Formula; Symmetry; Case; Theory; Remark; Result
Hf3Zr2S5Te5; P3m1; -; r2SCAN+D3(BJ); doubtful; density of states within about 0.4 eV of the Fermi level 0.166 states/eV per atom
PdTeSe; P3m1, no. 156; I-on-Te substitution, 25% I; DFT-r2SCAN; -; density of states within about 0.4 eV of the Fermi level 0.455 states/eV per atom
HfSn₃Te₆S₂; -; 2D sheet; optB88-vdW; -; density of states within about 0.4 eV of the Fermi level 0.344 states/eV per atom
alpha-Ti; P6₃/mmc, no. 194; neutral single vacancy, 36-atom cell; r2SCAN+rVV10; -; density of states within about 0.4 eV of the Fermi level 1.109 states/eV per atom
Co₂NiRuSi₈; I4/mmm, no. 139; -; SCAN; -; density of states within about 0.4 eV of the Fermi level 0.339 states/eV per atom
ordered Si₀.₅Ge₀.₂₅Sn₀.₂₅; R3m, no. 160; Bi-on-Sn substitution, 1 in 7; DFT-PBE; -; density of states within about 0.4 eV of the Fermi level 0.185 states/eV per atom
SiTe₂; -; 2D sheet; DFT-PBEsol; -; density of states within about 0.4 eV of the Fermi level 0.461 states/eV per atom
AlTaTe₄; -; 2D sheet; DFT-PBEsol; -; density of states within about 0.4 eV of the Fermi level 0.360 states/eV per atom
Li2MgBi; P4/mmm; Pb substituting for Bi, 1 in 8; r2SCAN+rVV10; doubtful; density of states within about 0.4 eV of the Fermi level 0.257 states/eV per atom
ordered Hf₀.₂Ti₀.₈N; R3̄m, no. 166; C-on-N substitution (site 3 of 3), 20% C; DFT-PBEsol; -; density of states within about 0.4 eV of the Fermi level 0.362 states/eV per atom
rutile-type OsO₂; -; P-on-O substitution, 1 in 16; DFT-PBEsol; -; density of states within about 0.4 eV of the Fermi level 0.540 states/eV per atom
Zr₄WC₅; R3̄m, no. 166; neutral missing Zr atom (site 2 of 2), 30-atom cell; DFT-PBEsol; -; density of states within about 0.4 eV of the Fermi level 0.404 states/eV per atom
ordered Ta₀.₅Nb₀.₅W; P2/m, no. 10; -; DFT-PBE; -; "density of states within about 0.4 eV of the Fermi level 0.719 states/eV per atom; shear modulus (Hill average) 75.96 GPa; Young's modulus (Hill average) 206.3 GPa"
CoNi₃Pd₄; R3̄m, no. 166; neutral antisite Ni on the Co sublattice, 32-atom cell; DFT-PBEsol; -; "density of states within about 0.4 eV of the Fermi level 1.392 states/eV per atom; spin polarisation near the Fermi level -65.91 %; net spin moment of the cell 20.9 μB; largest spin moment on one atom 2.071 μB"
Ga4NAs3; Cm; -; DFT-PBEsol; -; density of states within about 0.4 eV of the Fermi level 0.078 states/eV per atom
Sn6C5Ge; P3m1; As substituting for C (site 5 of 5), 1 in 15; rVV10; -; density of states within about 0.4 eV of the Fermi level 0.254 states/eV per atom
NbMoS₄; Pmn2₁, no. 31; -; DFT (LDA); -; density of states within about 0.4 eV of the Fermi level 0.608 states/eV per atom
Ti₂CN; Pmmn, no. 59; Pb-on-Ti substitution (next to 2 C and 4 N), 25% Pb; DFT-r2SCAN; -; density of states within about 0.4 eV of the Fermi level 0.300 states/eV per atom
TiGeSi; F222; neutral Ti vacancy (next to 6 Ge and 4 Si), 36-atom cell; AM05; -; density of states within about 0.4 eV of the Fermi level 0.429 states/eV per atom
TiSi; Cmmm, no. 65; Hf-on-Ti substitution, 25% Hf; rev-vdW-DF2; -; density of states within about 0.4 eV of the Fermi level 0.615 states/eV per atom
YScFe₄; F4̄3m, no. 216; neutral missing Y atom, 24-atom cell; DFT-r2SCAN; -; "density of states within about 0.4 eV of the Fermi level 0.907 states/eV per atom; spin polarisation near the Fermi level -50.37 %; net spin moment of the cell 30.14 μB; largest spin moment on one atom 2.441 μB"
SrLiSn; P6₃/mmc, no. 194; -; DFT-PBEsol; -; density of states within about 0.4 eV of the Fermi level 0.227 states/eV per atom
ordered Sn₀.₂₅Ge₀.₇₅; P6₃mc, no. 186; Ga-on-Ge substitution (next to 3 Ge and 1 Sn), 4.17% Ga; rSCAN; -; density of states within about 0.4 eV of the Fermi level 0.120 states/eV per atom
Hf₂ZrTiSi₄; Pm, no. 6; neutral missing Hf atom (site 1 of 2), 32-atom cell; DFT-PBE; -; density of states within about 0.4 eV of the Fermi level 0.401 states/eV per atom
Hf₂VTiSi₄; Pm, no. 6; W-on-vanadium substitution, 1 in 4; DFT-PBEsol; -; density of states within about 0.4 eV of the Fermi level 0.489 states/eV per atom
CsFeSe2; Immm; neutral Cs vacancy, 32-atom cell; DFT-PBE; -; "density of states within about 0.4 eV of the Fermi level 0.564 states/eV per atom; net spin moment of the cell 22.05 μB; largest spin moment on one atom 2.376 μB"
Ti₂Zr₃Al; R32, no. 155; neutral antisite Ti on the Zr sublattice, 24-atom cell; DFT-PBE; -; density of states within about 0.4 eV of the Fermi level 1.193 states/eV per atom
TiTaN₂; P3̄m1, no. 164; neutral antisite Ti on the Ta sublattice, 36-atom cell; DFT-PBE; -; density of states within about 0.4 eV of the Fermi level 0.545 states/eV per atom
RuNiAl₃; I4mm, no. 107; neutral missing Al atom (next to 2 Al, 4 Ni and 4 Ru), 25-atom cell; DFT-PBE; -; density of states within about 0.4 eV of the Fermi level 0.379 states/eV per atom
TaVN₂; P321, no. 150; -; vdW-DF-cx; -; density of states within about 0.4 eV of the Fermi level 0.234 states/eV per atom
In₂Ga₂P₃Bi; Cm, no. 8; Sn-on-In substitution (next to 4 P), 25% Sn; revPBE; -; density of states within about 0.4 eV of the Fermi level 0.195 states/eV per atom
HfReSi; P31m, no. 157; neutral missing Hf atom, 27-atom cell; DFT-r2SCAN; -; density of states within about 0.4 eV of the Fermi level 0.474 states/eV per atom